First-principles data

1. amorphous In-Ga-Zn oxide (In:Ga:Zn = 2:1:2), O atom (bonded to 3 In and 1 Zn; 3.23 Å from the defect) at an O vacancy (charge 0; the missing O was bonded to 1 In and 3 Zn; nearest metals Zn at 1.5 Å, Zn at 1.6 Å, In at 2.0 Å, Zn at 3.1 Å and Ga at 3.6 Å): DFT (r2SCAN) (remark: such values missed their lab check; a learned potential made the glass) ¹⁷O quadrupolar coupling constant C_Q -1.71 MHz, quadrupolar asymmetry 0.46
2. the aqueous cleavage of the Si-N bond of Si(NHSiH3)2F-NHSiH3 (a cluster model of silicon nitride) by HF2⁻ with NH4⁺, 3 further explicit waters, etchant at 1 mol/L, its parts already together, associative path: LC-ωPBE-D3(BJ)/SMD//B3LYP-D4 (remark: this method missed its lab check; the change with temperature is unreliable; ωB97M-V's Si-N barriers are far below those from measured etch rates) per-bond log10 TST rate (rate in s⁻¹) for 1 M preassociated etchant at T = 80 °C 3.4
3. pristine p(2×2)-reconstructed Si(100) with buckled dimers, C atom (bonded to 3 H and C; one of 2 alike) of intact adsorbed acetone, adsorbate coverage of 0.85 per nm²: PBEsol ΔSCF on r²SCAN+rVV10 geometries (remark: not checked against measurements) core-level C 1s binding-energy shift (relative to C bonded to 3 H and C in gaseous acetone) -1.70 eV
4. the Σ57 (558)[1-10] symmetric tilt grain boundary in bcc W: RPBE (remark: not checked against measurements) work of separation into two free surfaces 4.75 J m⁻²
5. non-crystalline HfO2 with an areal fluorine density of 6.7 atoms nm⁻², reaction F* + aniline → NHPh* + HF, 1.19 nm² periodic slab model: r²SCAN+rVV10 (remark: this method missed its lab check on barriers; one patch of a glass that a learned potential made; the slab has a lower form) transition-state energy relative to the separated reactants 0.50 eV
6. zincblende indium(III) phosphide, silver-on-indium substitution (AgIn): r²SCAN+rVV10 distance between Ag and its nearest neighbor P in the -1 charge state 2.46 Å, Δr(Ag) from the lattice site, q = -1 0.03 Å, distance between Ag and its nearest neighbor P in the -2 charge state 2.44 Å, Δr(Ag) from the lattice site, q = -2 0.01 Å
7. Mo (molybdenum) (Im-3m, No. 229), freestanding 3 nm (111) film, 33 monolayers, 300 K, transport along [10-1]: RPBE on rescaled r²SCAN geometries (remark: not checked against measurements) ballistic conductance per unit width 19.3 G₀/nm, G_ballistic/A 0.494 ×10¹⁵ S/m², ballistic conductance per unit area relative to bulk 0.423, conductivity relative to bulk at the same constant relaxation time 0.193
8. solid Pd(C8H8NO)2 (C8H8NO has SMILES CC([O-])=Cc1ccccn1), molecular solid, space group: P21/c, formula units per primitive cell: 2: r²SCAN+rVV10//rev-vdW-DF2 (remark: the same calculation in rev-vdW-DF2 missed its lab check on differences between like compounds; melting and decomposition are ignored) base-10 logarithm of the vapor pressure in Pa at 25 °C -9.4, base-10 logarithm of the vapor pressure in Pa at 150 °C -1.3, base-10 logarithm of the vapor pressure in Pa at 200 °C 0.7, base-10 logarithm of the vapor pressure in Pa at 250 °C 2.3, equilibrium sublimation temperature at p = 1 Torr 516 K
9. gas-phase ion-pair formation e⁻ + Mo(CO)4(PMe3) → Mo(CO)3(PMe3)⁻ + CO⁺ + e⁻: r²SCAN-D4//ωB97X-D3(BJ) (remark: not checked against measurements) 0 K thermochemical threshold energy 14.50 eV
10. an O vacancy with added N near the interface of amorphous Al2O3 on bixbyite In2O3(001), 0.0 Å into the bixbyite In2O3 from interface 1: HISS (remark: one site in one model; includes a wider rearrangement of the stack; not checked against measurements) binding energy with respect to atomic N (positive = exothermic binding), q = +2 → +2 2.59 eV, binding energy with respect to atomic N (positive = exothermic binding), q = +1 → +1 3.47 eV, energy needed to detach the bound N as a free atom when EF lies at the bixbyite In2O3 valence band maximum (VBM) 4.46 eV, N binding energy Eb (free-atom reference, positive if bound, EF at bixbyite In2O3 midgap) 2.69 eV
11. amorphous SiO2 with 4.1 OH per nm², reaction O-H* + MoCl5 → O-MoCl4* + HCl at a full inhibitor layer of CF3COOH (bound by CF3COOH + OH* → C2O2F3* + H2O; 3.4 per nm²), 1.45 nm² cell, gas at 10 Pa: transition-state theory on HSE06-D3(BJ)//r²SCAN+rVV10 (remark: not checked against measurements; a higher saddle may lie on the way; one patch of a glass that a learned potential made; the slab has a lower form; with estimated vibrations) log k (base 10, k in s⁻¹) for the surface reaction from the adsorbed state at 400 °C -6.5
12. dissociative attachment of a free electron to MoBr(CO)2 (gas phase, products Mo(CO)2⁻ and Br): r²SCAN-D4//ωB97X-D3(BJ) (remark: not checked against measurements; a ground state's spin is unsure) 0 K thermochemical threshold energy 2.36 eV